Calculated properties

Q: What does RPBE give for Re diffusing along the (101̄1)[12̄10] STGB of hcp Ru (remark: the same calculation in r2SCAN missed its lab check)?
A: The vacancy-mediated migration barrier of substitutional Re on Ru sites along [12̄10], as an Re–vacancy pair is 1.84 eV and the vacancy-mediated migration barrier of substitutional Re on Ru sites along [101̄2̄], as an Re–vacancy pair is 2.42 eV.

Task: estimate the HSE06 result for W on Hf's site next to interstitial O in HfZrO4 (Pc) (polar orthorhombic phase, Hf and Zr in alternate (001) planes, charge +1, spin 1/2, about C1 symmetry, nucleus: W with 7 O at 1.91 to 2.10 Å, part of the defect, 1.95 Å from the atom with the most spin) (remark: transition-metal guests' couplings missed their lab check; this charge is never the stable one; the PAW potential made test molecules' isotropic parts too large; the isotropic part lacks core polarization; in a test radical the isotropic part was over 25% off the all-electron value).
Answer: tungsten-183 isotropic HFCC -32.6 MHz

Q: What does HISS give for an In dangling bond with two As and one O back bonds near the interface between Al₂O₃ and In-terminated InAs(001) (0.7 Å into the InAs from interface 2, the lower cation-terminated (001) face of InAs against Al2O3, total charge 0, reaction: In• + NH3 → In-NH2 + H) (remark: one path at one site in one model; the released atom ends up bonded, not free; a carrier stays in the bands, so the reacting atoms have another charge; not checked against measurements)?
A: The reaction energy is 1.26 eV.

Q: What does r2SCAN give for Si at a Σ = 11 (113)[11̄0] symmetric tilt GB in body-centred cubic W (substituting for W 1.4 Å from the boundary plane, one solute atom per 1.00 nm²) (remark: this method missed its lab check)?
A: The solute binding energy relative to a substitutional site in bulk W, negative if bound is -1.09 eV.

Q: What does r²SCAN+rVV10 give for orthorhombic Pca2₁ Hf₀.₅Zr₀.₅O₂ ((011) film at +1% biaxial strain, one quasi-random Hf16Zr16O64 cell, lowest unconstrained path found for polarization reversal in 32 formula units) (remark: the saddle is unconfirmed)?
A: The VTS per cation is 33.29 Å3 and the calculated energy gap (at the transition state) is 4.72 eV.

Q: What does collision-limit rate theory on r²SCAN-D4//ωB97X-D3(BJ) give for the oxidative addition Pt(CH₃)₂(CO)(g) + GeH₄(g) → PtH(GeH₃)(CH₃)₂(CO)(g) (remark: the same calculation in ωB97M-V missed its lab check on rates; no saddle was found, and the real rate may be far lower; a species has a lower, rearranged form; may be far slower at low pressure; the bond is only partly broken in the product)?
A: The log10 of the upper-bound bimolecular rate constant in cm³/(molecule·s) at 100 °C (high-pressure limit) is -9.5, the log10 of the upper-bound bimolecular rate constant in cm³/(molecule·s) at 200 °C (high-pressure limit) is -9.5, the log10 of the upper-bound bimolecular rate constant in cm³/(molecule·s) at 300 °C (high-pressure limit) is -9.4 and the log10 of the upper-bound bimolecular rate constant in cm³/(molecule·s) at 400 °C (high-pressure limit) is -9.4.

Q: What does r2SCAN give for a Mg_Al-Hᵢ pair in theta-aluminum(III) oxide (charge 0, C1 symmetry, local vibrational mode: the highest of 2, mainly a stretch of O-H)?
A: The KE(defect H)/KE(mode) is 0.94 and the fraction of the mode's kinetic energy on one O atom 0.99 Å from the defect H atom is 0.06.

Task: estimate the r2SCAN result for one chlorine atom introduced into the amorphous Ir₄₅Ta₅₅ structure (in one cell, at the most stable site, with nearby atoms Ta 2.47, Ta 2.53, Ta 2.55, Ir 2.65, Ta 2.70 Å away, without zero-point energy) (remark: not checked against measurements; a most stable site has a host atom moved to another place, and a lower one may have been missed; a learned potential made the glass).
Answer: ΔE_sol per atom from Cl₂(g) at the lowest-energy site 0.93 eV

Q: What does HISS give for Sb on N's site in wurtzite AlN (P63mc) (net spin 0 μB at charge +6 and 1 μB at charge +5) (remark: one charge is never the lowest (negative U); an unsure charge correction; such values missed their lab check)?
A: The vertical PL energy, conduction band electron captured by the defect at q = +6 is 4.04 eV, the E_abs for electron photoemission to the conduction band from q = +5 (vertical) is 6.42 eV, the vertical photoluminescence energy for hole capture at charge +5 is 0.20 eV and the vertical optical transition energy for hole ionization at q = +6 is 2.58 eV.

Task: estimate the HSE06 on r²SCAN geometries result for an O atom (bonded to 3 Ga; 2.97 Å from the defect) at interstitial H (charge +1; as a hydroxyl; nearest metals Zn at 2.2 Å, Zn at 2.6 Å, Ga at 2.7 Å, Ga at 2.8 Å and In at 2.9 Å) in amorphous 1:2:1 indium-gallium-zinc oxide (remark: such values missed their lab check; a learned potential made the glass; the sign means little, as η is near 1).
Answer: ¹⁷O quadrupole coupling constant (C_Q) 5.61 MHz

Q: What does optB88-vdW//rev-vdW-DF2 give for the reaction Hf(MeCp)N* → Hf(MeCp)* + N* on Hf/N-terminated HfN(100) (remark: the same calculation in rev-vdW-DF2 missed its lab check; the saddle has no imaginary mode on a rigid slab)?
A: The activation barrier relative to the adsorbed reactant is 2.65 eV.

Task: estimate the PBEsol ΔSCF on r²SCAN+rVV10 geometries result for an O atom (in C4H10AlO; bonded to C and Al; accepting an H bond from O) of the adsorbed product of the step O-H* + AlMe2(OiPr) → O-AlMe(OiPr)* + CH4 on amorphous Ta₂O₅ bearing 4.7 OH groups per square nanometer (coverage 0.79 per nm²) (remark: not checked against measurements; one small patch, and a learned potential made the glass; the surface is metastable, as it has a lower form; the product may have lower forms).
Answer: O 1s CLS vs. the central O of C–O–Al in gaseous Me2AlOiPr -1.13 eV

Task: estimate the r2SCAN result for an O atom (bonded to 4 In; 2.50 Å from the defect) at an O vacancy with one H 2.6 Å away (charge -1; as H on metal; the missing O was bonded to 3 In; the metals nearest to the vacant site are In at 1.7 Å, In at 1.8 Å, In at 2.3 Å, In at 3.1 Å and Ga at 3.4 Å) in amorphous 2:1:1 indium-gallium-zinc oxide (remark: not checked against measurements; a learned potential made the glass; it may ionize in a larger cell; metals trap two of the electrons, and in HSE06 such forms are almost never as stable as charge +1; without the cell's charged background, about 0.2 eV higher per unit of positive charge; with the core hole its sign may differ).
Answer: initial-state O 1s binding energy relative to the average for oxygen in the defect-free film -0.13 eV and initial-state ΔBE(O 1s) vs. the same atom without the defect -0.43 eV

Task: estimate the r²SCAN+rVV10 on r²SCAN geometries result for an additional Y atom in organosilicate glass (SiCOH) containing one CH3 group for every three Si (charge +2, Fermi level at mid-gap, mean over cells' lowest sites) (remark: not checked against measurements; the glass is a bond-switching model).
Answer: formation energy in the Y-rich limit (bulk Y reference) 0.23 eV and solution energy relative to a free Y atom -4.11 eV

Q: What does HSE06 give for a Ge_La-Oᵢ pair in A-lanthanum sesquioxide (in its lowest form at each charge) (remark: the pair may not be bound; not checked against measurements)?
A: The change in charged-state formation energy at EF = VBM, q = +1, hydrostatic ΔV/V = -1.5% is 7 meV, the change in charged-state formation energy at EF = VBM, q = +1, hydrostatic ΔV/V = +1.5% is -17 meV, the ΔE_form (-2% biaxial strain, (001) plane, q = +1, EF at VBM) is -397 meV, the ΔE_form (+2% biaxial strain, (001) plane, q = +1, EF at VBM) is 358 meV, the E_form(ε = -1%) − E_form(ε = 0), uniaxial σ ∥ [100], q = +1, EF = EV, lowest-energy orientation is -40 meV and the E_form(ε = +1%) − E_form(ε = 0), uniaxial σ ∥ [100], q = +1, EF = EV, lowest-energy orientation is -37 meV.

Q: What does ωB97X-D3(BJ) give for the product complex of the gas-phase protolysis Pt(CH3)3Cp + HBr → Pt(CH3)3Br + CpH (singlet)?
A: The entropy difference ΔS vs. free reactants (298 K, 1 bar) is -149.8 J/(mol K) and the overall charge on the first reactant's atoms by Hirshfeld (stockholder) partitioning is 0.33 e.

Q: What does r²SCAN+rVV10 + harmonic transition-state theory on rescaled r²SCAN geometries and vibrations give for migration of the He interstitial in ruthenia (P4₂/mnm) (in the fastest direction, along [001], under 1 bar of He, as if the solution stayed dilute and no compound formed) (remark: not checked against measurements; run without spin, though r2SCAN would give the crystal moments; rough, as the barrier is comparable to kT)?
A: The base-10 logarithm of the permeability in atoms per meter per second at 100 °C is -14.8, the base-10 logarithm of the permeability in atoms per meter per second at 400 °C is -1.2 and the base-10 logarithm of the permeability in atoms per meter per second at 800 °C is 5.1.

Q: What does r²SCAN+rVV10 give for centrosymmetric orthorhombic (Pbcn) Hf₀.₅Zr₀.₅O₂ with Sn dopants on 6.25% of the metal sites (clamped to the polar phase's (001) plane at 0% biaxial strain, in its own lowest orientation, one quasi-random Hf15Zr15Sn2O64 cell)?
A: The mean Bader charge on Sn atoms is 2.61 e, the mean Bader charge on Hf atoms is 2.74 e, the mean Bader charge on Zr atoms is 2.71 e and the mean Bader charge on O atoms is -1.36 e.

Task: estimate the PBEsol result for (Si, Ce)-codoped t-Hf₀.₅Zr₀.₅O₂ (P42/nmc) with dopants on 3.12% and 3.12% of cation sites, respectively (stress-free, one quasi-random Hf15Zr15SiCeO64 cell) (remark: the same calculation in r2SCAN+rVV10 missed its lab check; the tetragonal cell is distorted, and is tetragonal only on average).
Answer: total energy difference with respect to the polar Pca2_1 polymorph -1.9 meV per formula unit

Task: estimate the r²SCAN+rVV10//rev-vdW-DF2 result for the reaction SiH2CH3* → CH3* + SiH2* on Pt(111) (remark: the same calculation in rev-vdW-DF2 missed its lab check; the path may rise further; only an estimate, as no saddle converged; further bonds break past the saddle).
Answer: activation barrier relative to the adsorbed reactant 0.02 eV

Q: What does HSE06 on r²SCAN geometries give for an O atom (bonded to 3 In and 1 Ga at 1.84 to 2.48 Å) in amorphous In-Ga-Zn oxide (In:Ga:Zn = 3:1:1) (defect-free, quenched sample 5) (remark: such values missed their lab check; a learned potential made the glass)?
A: The ¹⁷O quadrupole coupling constant (C_Q) is 3.46 MHz.

Q: What does B3LYP-D4/C-PCM give for the second transition state in the aqueous cleavage of the Hf-N bond of HfF3-NH2 (a cluster model of the oxidised surface of a nitride of Hf) by H2O2 (keeping its O-O bond) (3 further explicit waters, etchant at 1 mol/L, a path on which the metal first binds the new group; at this point: 3 H transfers)?
A: The Hf–N distance to the leaving group is 2.386 Å and the magnitude of the imaginary wavenumber is 632 cm⁻¹.

Task: estimate the r2SCAN result for Ti2N (P42/mnm) (anti-rutile-type structure, in tension along [100], other stresses relaxed).
Answer: ε_trans along [010] at ε_axial = +15% -5.7 %, ε_trans along [010] at ε_axial = +17.5% -6.2 %, ε_trans along [010] at ε_axial = +20% -6.3 %, ε_trans along [010] at ε_axial = +22.5% -6.5 %, ε_trans along [010] at ε_axial = +25% -6.6 % and ε_trans along [010] at ε_axial = +27.5% -6.6 %

Task: estimate the r2SCAN result for diffusion of the interstitial F along the coincidence interface of Si-terminated CoSi2(111) with β-Si3N4(0001) (matched at 4:1 surface cells, rotated by 0°, Si3N4 strained by -1.2% and -1.2%) (remark: this method missed its lab check; an idealized interface; some host atoms leave their sites in the lowest form; depends on the coverage, as the cell is narrow).
Answer: defect formation energy at the boundary minus that of the same defect in bulk CoSi₂ -1.82 eV